First-principles data

When Bi1 K2 Li1 in Cmcm, No. 63 is calculated with PBEsol (remark: without LO-TO splitting), the top zone-centre optical mode is 422 cm-1.
When Cd1 S4 Zn3 in P-4m2, No. 115 is calculated with MACE-MPA-0 (machine-learned potential), the cell volume per atom is 22 Å^3/atom.
When Pt3Pd4Cu in I4/mmm (at 15 GPa) is calculated with PBEsol+DMFT, the long-time d-shell moment in the paramagnet (maximum over sites) is 0.065 μB, the largest instantaneous d-shell moment m_inst is 0.740 μB and the quasiparticle mass enhancement factor m*/mb is 1.056.
We ran PBEsol on In2 Ni1 O4 in Imma, No. 74 (with the lattice vectors of NiGa₂O₄) and found that its nearest-neighbor distance averaged over all atoms is 1.941 Å and its average distance from the In site to the atoms in its nearest-neighbour shell is 2.008 Å.